compound & space group & system & functional & result & observed \\
\hline
SrMg2Sb2 & P-3m1 & - & r²SCAN & compression modulus 41 GPa & - \\
Hg3Bi2P4 & No. 22 & - & r²SCAN+rVV10 & density ρ 8.08 g/cm³; formation energy ΔEcp relative to the most competing phases 128 meV per atom; cohesive energy (E_coh) 2.26 eV/atom; density of states at the Fermi level 0.15 per eV per atom & - \\
half-Heusler LiMgBi & F-43m & - & r²SCAN+rVV10 & net spin moment 0.0 Bohr magnetons per atom & - \\
SbTe2 & No. 12 & non-spin-polarized & r²SCAN+rVV10 & mean atomic volume 32 Å^3/atom & - \\
Mg2O(CN2) & No. 12 & - & r²SCAN+rVV10 & formation energy -1.5 eV/atom & - \\
Pd7Pt6Cu19 & No. 166 & - & r²SCAN & mean atomic volume 13 Å^3/atom & - \\
Ge & P43212 & - & HSEsol & calculated minimum direct band gap 1.05 eV; density ρ 5.99 g/cm³; formation energy ΔEcp relative to the most competing phases 151 meV per atom & density 5880 kg/m³ (γ, tP12, metastable, decompressed from high pressure) \\
MgMn2C & No. 194 & - & r²SCAN & formation energy 0.0 eV/atom & - \\
HfMn2H2 & No. 82 & u: 5.4, double counting: fixed, bands: r2scan, kelvin: 600 & r²SCAN+DMFT at 600 K with U = 5.4 eV and a fixed double counting & proportion of states on the magnetic ions at the poorer edge of the DMFT band gap, defined as 0 if the gap is absent or set by a broad band 0.00 % & - \\
Re3HSe4 & Cmcm & (110) surface & r²SCAN+rVV10 & surface formation energy 0.4 J/m² & - \\
VTe & No. 194 & - & the RPA on the spins' coupling (on r²SCAN+U's orbitals) & E_AFM − EFM (RPA) -140 meV per magnetic atom & - \\
Pt4Ge5 & No. 194 & - & r²SCAN & net spin moment 0.0 Bohr magnetons per atom & - \\
Ni2HfO4 & No. 76 & - & r²SCAN+U & net spin moment 0.0 Bohr magnetons per atom & - \\
Y2NiSi2 & No. 12 & - & r²SCAN & formation energy -0.9 eV/atom & - \\
CoNi2B3 & No. 63 & - & r²SCAN & calculated bandgap 0.0 eV & - \\
Mg5Ni2RuO8 & No. 139 & - & r²SCAN & net spin moment 0.0 Bohr magnetons per atom & - \\